Calculated properties

Q: What does r2SCAN+rVV10 give for the reaction SiH3Cl(g) → SiH3* + Cl* (dissociative adsorption) at two neighbouring top atoms (bare C and bare C) on otherwise H-covered 4H-SiC(000-1) (0.98 nm² cell)?
A: The d_Si-C (new bond, final state) is 1.88 Å and the d_Cl-C (new bond, final state) is 1.84 Å.